First-principles data

| Compound | Case | Functional | Remark | Result |
|---|---|---|---|---|
| anatase O2Ti | (N_O + H_i) complex, charge +1, spin 1/2, about Cs symmetry, nucleus: Ti with 5 O at 1.87 to 1.99 Å and 1 N at 2.07 Å, 2.07 Å from the atom with the most spin, mean of 2 alike | r2SCAN on HSE06 geometries | this charge is never the stable one | quadrupole coupling eQVzz/h of ⁴⁷Ti -19.0 MHz; net spin on the atom (in its Voronoi cell) -0.024 electrons |
| pseudomorphic Os on Ta(100) | 1 monolayer | r2SCAN+rVV10 | - | work function 4.25 eV; shortest distance from the first layer to substrate Ta 2.62 Å; Bader charge per atom of the first layer -1.13 e; magnitude of the top layer's Hirshfeld spin moment per atom 0.00 μB; top layer's d-band centre relative to the Fermi level -1.15 eV |
| gas-phase reaction Ni(CO)4 → Ni(CO)3 + CO | - | ωB97M-V//PBE0-D3(BJ) | this method missed its lab check; unsure, as CCSD(T) disagrees | reaction enthalpy at 298 K 95.4 kJ/mol |
| amorphous In-Ga-Zn oxide (In:Ga:Zn = 2:1:1) | Ga atom (neighbours O at 1.87, 1.89, 1.90 and 1.92 Å; nearest metal In at 3.06 Å; 1.97 Å from the defect) at an O vacancy (charge +1; the missing O was bonded to 1 In, 1 Ga and 1 Zn; nearest metals Zn at 1.7 Å, Ga at 2.0 Å, In at 2.2 Å, Ga at 2.8 Å and Zn at 3.5 Å) | r2SCAN | a learned potential made the glass; it may ionize in a larger cell; this form is never the stable one in HSE06 | net s spin on the atom (in its PAW sphere) 0.005 electrons; net p spin on the atom (in its PAW sphere) 0.008 electrons; net d spin on the atom (in its PAW sphere) 0.006 electrons |
| otherwise H-covered diamond(001)-2×1 | reaction H(g) + CH3* → CH2* + H2(g) (abstraction by a radical) at a surface C atom, neighbouring C atom carrying H, lateral cell area 1.01 nm² | r2SCAN+rVV10 | not checked against measurements | adsorption energy before reaction (negative if bound) -0.09 eV; reaction energy (from the separated reactants to the separated products) -0.35 eV; reaction energy (from the separated reactants to the adsorbed products, before desorption) -0.40 eV; desorption energy of the gaseous product 0.04 eV |
| wurtzite AlN with Ca on 25% of the cation sites and Zr on 25% of the cation sites | stress-free, one quasi-random Al24Ca12Zr12N48 cell, uniform polarization reversal through the layered hexagonal structure | r2SCAN+rVV10 | this method missed its lab check; real films switch at far lower fields | intrinsic coercive field from the path's steepest slope (forward) 13.0 MV/cm; intrinsic coercive field from the path's steepest slope (backward) 12.9 MV/cm |
| amorphous Ga-Zn oxide (Ga:Zn = 5:1) | O atom (bonded to 2 Ga and 1 Zn; 2.85 Å from the defect) at interstitial H (charge -1; as a hydroxyl; nearest metals Ga at 2.6 Å, Zn at 2.7 Å, Ga at 3.1 Å, Ga at 3.2 Å and Ga at 3.3 Å) | LAK on r2SCAN geometries | such values missed their lab check; a learned potential made the glass; metals trap two of the electrons, and in HSE06 such forms are almost never as stable as charge +1; includes a lasting rearrangement of the glass | quadrupole coupling C_Q of ¹⁷O 6.24 MHz |
| bare Mo(110) slab | N atom (bonded to O, and to 3 Mo of the surface) of intact adsorbed NO, adsorbed at a surface density of 0.89 × 10¹⁴ per cm² | PBEsol ΔSCF on r2SCAN+rVV10 geometries | not checked against measurements | core-level N 1s binding-energy shift (relative to N bonded to 3 H in gaseous NH3, after adding the adsorbate-free surface's work function) -2.44 eV |
| GeHI⁻ + H dissociation channel of isolated GeH2I⁻ | - | ωB97M-V//ωB97X-D3(BJ) | not checked against measurements | dissociation energy at 0 K 2.93 eV |
| the reaction AlI3* → AlI2* + I* on Al-terminated Al3Ti(110) | - | rev-vdW-DF2 | this method missed its lab check; it probably has a faster way to split | activation barrier from the adsorbed reactant 0.01 eV; energy of the transition state relative to the gas-phase reactant -2.43 eV |
| gaseous triisopropoxyborane (B(OiPr)3) | C atom (bonded to 3 H and C; one of 6 alike), isolated molecule | r2SCAN+rVV10 | - | bond length C-H 1.09 Å; bond length C-C 1.52 Å |
| single-silanol-terminated (101) surface of α-cristobalite SiO2 with a hydroxyl density of 4.9 nm⁻² | etch step (*O)2SiF2 + H2S(g) → (*O)SiF2(SH) + *OH (H2S breaking the Si-O back bond; once the site has reacted with 1 HF), in-plane cell area of 1.63 nm² | rev-vdW-DF2//r2SCAN+rVV10 | not checked against measurements | adsorption energy before reaction (negative if bound) -0.49 eV; reaction energy (from the separated reactants to the product) 0.41 eV; reaction energy (from the separated reactants to the product, at the best site found) 0.25 eV |
| gaseous Ta(SiMe3)Cl4 | name: tetrachloro(trimethylsilyl)tantalum | ωB97M-V//ωB97X-D3(BJ) | - | share of the orbital emptied by vertical ionization that lies outside the free atoms' occupied shells 4 %; root-mean-square radius of the orbital emptied by vertical ionization 2.0 Å |
| gas-phase dissociation TaMeCl → TaMe + Cl | - | PBE0-D3(BJ)//ωB97X-D3(BJ) | not checked against measurements; a ground state's spin is unsure | bond dissociation energy at 0 K 4.99 eV |
| non-crystalline In–Ga–Zn oxide with [In]:[Ga]:[Zn] = 1:2:1 | O atom (neighbours Ga at 1.84 Å (which has 4 O), Ga at 1.96 Å (3 O), Zn at 2.10 Å (4 O), Ga at 2.33 Å (5 O); 2.71 Å from the defect) at an O vacancy (charge +1; the missing O was bonded to 1 In and 2 Ga; nearest metals Ga at 1.7 Å, In at 2.7 Å, Ga at 2.9 Å, Ga at 3.0 Å and Zn at 3.1 Å) | LAK on r2SCAN geometries | not checked against measurements; a learned potential made the glass; this form is never the stable one in HSE06 | isotropic ¹⁷O hyperfine coupling -59.7 MHz; principal ¹⁷O hyperfine value (smallest in size) -50.1 MHz; principal ¹⁷O hyperfine value (middle in size) -50.2 MHz; principal ¹⁷O hyperfine value (largest in size) -78.9 MHz |
| vacuum-separated HfO2 (101) slab containing 6 cation planes and constructed from the tetragonal structure (space group P42/nmc) | 3.6 × 3.6 × 5.2 Å cell setting, bare surfaces, 2 Hf replaced by Al in the 2nd cation layer and 1 O removed from the slab per 45 Å² cell | PBEsol on r2SCAN+rVV10 geometries | not checked against measurements; the doped film is only metastable | solution energy (taking up corundum and giving off monoclinic HfO2) 0.531 eV per Al; change on doping in the vacuum-level step (face near the dopants minus far face) -0.78 eV |